Simulation summary

## orthorhombic Fe1 Ir3 Ni2 in Cmmm, on the lattice of FeCo3Ni2
SevenNet-0 (machine-learned potential) results
G_VRH: 124.4 GPa
Young's modulus E in the Hill approximation: 346.9 GPa
isotropic Poisson ratio (VRH): 0.395
longitudinal sound speed in the polycrystalline material: 6.126 km/s
transverse sound velocity vt of the polycrystalline aggregate: 2.557 km/s
Debye characteristic temperature from elastic data: 388.3 K

## YbAg2P2 in P-3m1
DFT (r2SCAN) results
near-Fermi-level density of states (DOS, window half-width ≈ 0.2 eV): 0.906 states/eV per atom
G_VRH: 34.95 GPa
Young's modulus E in the Hill approximation: 91.97 GPa
C11: 131.3 GPa
C12: 58.30 GPa
C13: 63.35 GPa

## Cu4Ge2Se3S3 in Pm
DFT (PBEsol) results
spectral reflectance at 589 nm: 10.90 %
refractive index at 589 nm: 1.651
Im(ñ) at 589 nm: 0.619
refractive index at 193 nm: 2.100
Im(ñ) at 193 nm: 1.797

## triclinic Mg2 Mn1 O6 Te1 in P1, spins up-up-down
hybrid DFT (HSE06) results
magnetization M: 0.17 Bohr magnetons per atom

## trigonal Ru1 W2 in P-3m1, on the lattice of V2Ru
MACE-MPA-0 (machine-learned potential) results
G_VRH: 130.3 GPa
Young's modulus E in the Hill approximation: 360.9 GPa
C11: 769.2 GPa
C12: 418.4 GPa
C13: 374.4 GPa
C33: 813.5 GPa

## UZn2Ge2 in I4/mmm
DFT (LDA) results
magnetization M: 0.44 Bohr magnetons per atom

## cubic Fe6 Pd1 Pt1 in Fm-3m
PBEsol+SOC results
near-Fermi-level density of states (DOS, window half-width ≈ 0.2 eV): 1.073 states/eV per atom
maximum local spin moment: 2.612 Bohr magnetons
largest orbital moment magnitude on any atom: 0.072 Bohr magnetons

## Zr2Sn2PtSe10 in P3m1
r²SCAN+rVV10 results
mean atomic volume: 25.1 Å³/atom

## triclinic C3H5N9 in P-1
HSE06+BSE results
lowest direct exciton binding energy: 1.496 eV
photon energy of the first optically allowed exciton resonance: 3.643 eV
refractive index n at 589 nm with electron-hole interaction: 1.786

## tetragonal Ga4 In1 Ir1 Nd1 in P4/mmm
DFT (PBEsol) results
crystallographic density Dx: 9.101 g cm⁻³
average nearest-neighbor distance: 2.707 Å
unit cell dimension a: 4.419 Å
unit-cell parameter c: 6.821 Å
average distance from the Nd site to its 14 nearest neighbors: 3.120 Å

## Pb7Se3Te4 in R-3m, +1.6% uniaxial strain along [0001], other dimensions held
hybrid DFT (HSE06) results
calculated minimum direct band gap: 1.075 eV

## cubic Al1 Ni1 Ti6 in Pm-3, +1% biaxial strain in the (001) plane
DFT (r2SCAN) results
mean atomic volume: 15.9 Å³/atom

## tetragonal Si2 W1 Zr2 in P4/mbm, +2.4% biaxial strain in the (001) plane
DFT (r2SCAN) results
remark: doubtful
refractive index at 589 nm: 3.526

## orthorhombic Ga3 Ir1 Sc1 Sn2 Y2 in Amm2
DFT (r2SCAN) results
near-Fermi-level density of states (DOS, window half-width ≈ 0.2 eV): 0.277 states/eV per atom

## PtPdNiGa in Pmmm
OFR2 results
magnetization M: 0.19 Bohr magnetons per atom

## rhombohedral NiO (nickel(II) oxide) in R-3m, +1.5% uniaxial strain along [1-100]
RS-DDH results
magnetization M: 0.00 Bohr magnetons per atom

## tetragonal Ag6 As2 Sr1 in P4/mmm
hybrid DFT (HSE06) results
remark: doubtful: it includes the strain energy of another functional's geometry
ΔEf: -0.28 eV atom⁻¹

## AuBe5-type UNi5, +3% biaxial strain in the (111) plane
LDA+SOC results
strain-induced change in total energy: 23.14 meV/atom
average in-plane stress (σxx + σyy)/2 (tensile > 0): 9.898 GPa

## tetragonal Co2 Hf1 In2 Ir2 Zr1 in P-4m2, -2.4% biaxial strain in the (001) plane
DFT (LDA) results
near-Fermi-level density of states (DOS, window half-width ≈ 0.2 eV): 0.647 states/eV per atom
maximum local spin moment: 0.000 Bohr magnetons
spin polarization around the Fermi energy: 11.90 %

## tetragonal Fe3 Mn1 Ni12 in P4/mmm
DFT (r2SCAN) results
near-Fermi-level density of states (DOS, window half-width ≈ 0.4 eV): 0.547 states/eV per atom
spin polarization around the Fermi energy: -46.93 %
maximum local spin moment: 3.661 Bohr magnetons

## rhombohedral Al1 Mn2 Ni3 S8 in R-3m
DFT (PBEsol) results
calculated energy gap: 0.00 eV

## tetragonal Ba5 Cd8 La2 Sr1 in I4/mmm
PET-MAD-S 1.6 (machine-learned potential) results
ΔEf: -0.35 eV atom⁻¹

## rhombohedral Mg4 Se5 Sn1 in R-3m
hybrid DFT (HSE06) results
calculated minimum direct band gap: 2.003 eV

## tetragonal Fe5 Pb1 in P4/mmm
DFT (r2SCAN) results
crystallographic density Dx: 9.384 g cm⁻³
average nearest-neighbor distance: 2.568 Å
unit cell dimension a: 3.083 Å
unit-cell parameter c: 9.058 Å
average distance from the Pb site to its 8 nearest neighbors: 2.958 Å

## MnRuZn4 in Immm
HSE12 results
remark: not the ground state
magnetization M: 0.74 Bohr magnetons per atom

## orthorhombic Nb1 O4 V1 in Cmm2, spins 120° spiral
hybrid DFT (HSE06) results
maximum local spin moment: 1.787 Bohr magnetons

## tetragonal Ni4 Ti5 W1 in P4/mmm
DFT (PBEsol) results
mean atomic volume: 13.6 Å³/atom

## tetragonal Co1 Cu1 Ti6 in I4/mmm
DFT (r2SCAN) results
C33: 164.8 GPa
C44: 78.66 GPa
isotropic Poisson ratio (VRH): 0.310
longitudinal sound speed in the polycrystalline material: 6.181 km/s
transverse sound velocity vt of the polycrystalline aggregate: 3.241 km/s
Debye characteristic temperature from elastic data: 435.2 K

## triclinic Ca1 La3 Pt2 Si2 in P1
hybrid DFT (HSE06) results
calculated energy gap: 0.00 eV

## trigonal C1 Cr3 N3 Nb1 in P3m1
PET-OMat-S (machine-learned potential) results
remark: without LO-TO splitting
highest Γ-point phonon frequency: 696 cm⁻¹

## orthorhombic As1 Cd2 Cs4 Mg2 Sb3 in Fmm2
WC results
calculated energy gap: 0.32 eV

## monoclinic Ni3 S1 in C2/m
DFT (r2SCAN) results
shortest bond length from S to its first coordination sphere: 2.167 Å
longest S–X distance (X = first-shell neighbor): 2.457 Å